formula  system  method  remark  result
an isolated pair of neutral Fe atoms  lowest electronic state found, relative to the separate atoms  scalar-relativistic PBE0  not checked against measurements  interatomic potential energy U(r) at r = 0.6 Å 559.7 eV; interatomic potential energy U(r) at r = 0.7 Å 301.6 eV; interatomic potential energy U(r) at r = 0.8 Å 171.6 eV; interatomic potential energy U(r) at r = 0.9 Å 99.18 eV; interatomic potential energy U(r) at r = 1 Å 56.79 eV; interatomic potential energy U(r) at r = 1.1 Å 32.29 eV
an isolated pair of neutral In and Cs atoms  lowest electronic state found, relative to the separate atoms  scalar-relativistic LDA  not checked against measurements  interatomic potential energy U(r) at r = 0.8 Å 750.9 eV; interatomic potential energy U(r) at r = 0.9 Å 476.6 eV; interatomic potential energy U(r) at r = 1 Å 303.2 eV; interatomic potential energy U(r) at r = 1.1 Å 196.5 eV; interatomic potential energy U(r) at r = 1.2 Å 130.6 eV; interatomic potential energy U(r) at r = 1.3 Å 88.84 eV
an isolated pair of neutral N and Pd atoms  lowest electronic state found, relative to the separate atoms  scalar-relativistic Hartree-Fock  not checked against measurements  interatomic potential energy U(r) at r = 0.45 Å 890.5 eV; interatomic potential energy U(r) at r = 0.5 Å 662.5 eV; interatomic potential energy U(r) at r = 0.6 Å 363.9 eV; interatomic potential energy U(r) at r = 0.7 Å 199.1 eV; interatomic potential energy U(r) at r = 0.8 Å 111.4 eV; interatomic potential energy U(r) at r = 0.9 Å 64.35 eV
an isolated pair of neutral Sc and Pd atoms  lowest electronic state found, relative to the separate atoms  scalar-relativistic LDA  not checked against measurements  interatomic potential energy U(r) at r = 0.6 Å 945.8 eV; interatomic potential energy U(r) at r = 0.7 Å 533.8 eV; interatomic potential energy U(r) at r = 0.8 Å 305.0 eV; interatomic potential energy U(r) at r = 0.9 Å 180.0 eV; interatomic potential energy U(r) at r = 1 Å 108.8 eV; interatomic potential energy U(r) at r = 1.1 Å 65.95 eV
isolated neutral Y–Tl diatomic system  lowest electronic state found, relative to the separate atoms  scalar-relativistic ωB97M-V  not checked against measurements; lacks spin-orbit coupling, which matters here  interatomic potential energy U(r) at r = 1.8 Å 12.82 eV; interatomic potential energy U(r) at r = 2 Å 5.883 eV; interatomic potential energy U(r) at r = 2.2 Å 2.288 eV; interatomic potential energy U(r) at r = 2.4 Å 0.410 eV; interatomic potential energy U(r) at r = 2.6 Å -0.480 eV
isolated neutral Ar–Ti diatomic system  lowest electronic state found, relative to the separate atoms  scalar-relativistic r²SCAN  not checked against measurements; r2SCAN's free Ti atom has a configuration that isn't the lowest in CCSD(T)  interatomic potential energy U(r) at r = 0.8 Å 197.5 eV; interatomic potential energy U(r) at r = 0.9 Å 123.5 eV; interatomic potential energy U(r) at r = 1 Å 82.14 eV; interatomic potential energy U(r) at r = 1.1 Å 57.65 eV; interatomic potential energy U(r) at r = 1.2 Å 39.70 eV; interatomic potential energy U(r) at r = 1.3 Å 27.49 eV
an isolated pair of neutral Y and In atoms  lowest electronic state found, relative to the separate atoms  scalar-relativistic CCSD(T)  not checked against measurements  interatomic potential energy U(r) at r = 0.4 Å 5361.9 eV; interatomic potential energy U(r) at r = 0.45 Å 3795.7 eV; interatomic potential energy U(r) at r = 0.5 Å 2780.4 eV; interatomic potential energy U(r) at r = 0.6 Å 1602.7 eV; interatomic potential energy U(r) at r = 0.7 Å 962.6 eV; interatomic potential energy U(r) at r = 0.8 Å 576.5 eV
isolated neutral Xe–Pt diatomic system  lowest electronic state found, relative to the separate atoms  scalar-relativistic CCSD(T)  not checked against measurements; lacks spin-orbit coupling, which matters here  interatomic potential energy U(r) at r = 2 Å 2.249 eV; interatomic potential energy U(r) at r = 2.2 Å -0.022 eV; interatomic potential energy U(r) at r = 2.4 Å -0.636 eV